B27 TiSi, Ta-on-Ti substitution (Ta_{Ti}), 25% Ta
functional: DFT (LDA)
remark: doubtful: the average over energy may be far from the value at the Fermi level itself, and can even change the other way
density of states within about 0.4 eV of the Fermi energy: 0.462 states/eV per atom

Ti5SnN6 in C2/m, neutral Ti vacancy (site 3 of 3), 24-atom cell
functional: DFT (PBEsol)
density of states within about 0.4 eV of the Fermi energy: 0.369 states/eV per atom

pyrite-type PtSb2 in Pa-3, neutral native Sb interstitial (Sb_{i}), 48-atom cell
functional: DFT (r2SCAN)
density of states within about 0.4 eV of the Fermi energy: 0.231 states/eV per atom

BaRh2AsP in I4mm
functional: DFT (PBEsol)
density of states within about 0.4 eV of the Fermi energy: 0.595 states/eV per atom

Co3Ni2Si10 in R-3m, Au-on-Ni substitution (Au_{Ni}), 25% Au
functional: DFT (PBEsol)
density of states within about 0.4 eV of the Fermi energy: 0.262 states/eV per atom

WMoSi4 in Cmme
functional: DFT (PBEsol)
density of states within about 0.4 eV of the Fermi energy: 0.125 states/eV per atom

HfTiN2 in Pmmn
functional: DFT (PBE)
density of states within about 0.4 eV of the Fermi energy: 0.346 states/eV per atom

TaMoSe3Te in P3m1, Bi-on-Te substitution (Bi_{Te}), 1 in 4
functional: DFT (LDA)
density of states within about 0.4 eV of the Fermi energy: 0.371 states/eV per atom

GeSi3C3Sn in P3m1, Sb substituting for Ge, 1 in 4
functional: DFT (PBE)
density of states within about 0.4 eV of the Fermi energy: 0.195 states/eV per atom

B1 LaSe, neutral native La interstitial (La_{i}), 32-atom cell
functional: vdW-DF2
density of states within about 0.4 eV of the Fermi energy: 0.656 states/eV per atom

Sn2GeSi in P3m1, B substituting for Si (next to 1 Ge and 3 Sn), 1 in 8
functional: DFT (LDA)
density of states within about 0.4 eV of the Fermi energy: 0.123 states/eV per atom

ZrHfGe2Si2 in C2
functional: MS2
density of states within about 0.4 eV of the Fermi energy: 0.327 states/eV per atom

Ir2MoWO10 in Cm
functional: DFT (r2SCAN)
density of states within about 0.4 eV of the Fermi energy: 0.272 states/eV per atom

In2NAs in R3m, O-on-N substitution (O_{N}), under -2% of biaxial strain in the (0001) plane (on the ordered crystal's own axes), 1 in 7
functional: DFT (r2SCAN)
density of states within about 0.4 eV of the Fermi energy: 0.181 states/eV per atom

Pt5InPb in P4/mmm, neutral In-on-Pt antisite (In_{Pt}) (12-fold site), 28-atom cell
functional: DFT (PBE)
density of states within about 0.4 eV of the Fermi energy: 0.410 states/eV per atom

Ta2NbVSe16 in I422
functional: AM05
density of states within about 0.4 eV of the Fermi energy: 0.269 states/eV per atom
spin polarisation in the vicinity of the Fermi level: 10.45 %
max. atomic spin moment m_s: 0.477 μ_B

Ca2NbTiO6 in P4/mmm
functional: r2SCAN+rVV10
density of states within about 0.4 eV of the Fermi energy: 0.203 states/eV per atom

TiPtSi2 in Pm, neutral Pt-on-Ti antisite (Pt_{Ti}) (site 2 of 4), 32-atom cell
functional: DFT (PBE)
density of states within about 0.4 eV of the Fermi energy: 0.543 states/eV per atom

InP3 in R-3m, neutral In vacancy, 32-atom cell
functional: DFT (PBE)
density of states within about 0.4 eV of the Fermi energy: 0.301 states/eV per atom

LaAuAl3 in I4mm
functional: rSCAN
density of states within about 0.4 eV of the Fermi energy: 0.265 states/eV per atom

Si3C in P-4m2, neutral native Si interstitial (Si_{i}), 32-atom cell
functional: GFN1-xTB (tight binding)
density of states within about 0.4 eV of the Fermi energy: 0.100 states/eV per atom

W3Mo5 in Pmmm, neutral missing W atom (v_{W}) (next to 6 Mo and 2 W), 32-atom cell
functional: DFT (PBEsol)
density of states within about 0.4 eV of the Fermi energy: 0.589 states/eV per atom

C49 ZrSi2, neutral missing Zr atom (v_{Zr}), 30-atom cell
functional: rSCAN
density of states within about 0.4 eV of the Fermi energy: 0.230 states/eV per atom

Heusler VMn2Al in Fm-3m, In-on-Al substitution (In_{Al}), 1 in 8
functional: DFT (PBE)
remark: doubtful
density of states within about 0.4 eV of the Fermi energy: 0.687 states/eV per atom
spin polarisation in the vicinity of the Fermi level: -78.95 %
net spin magnetization integrated over the cell: 15.95 μ_B
max. atomic spin moment m_s: 1.424 μ_B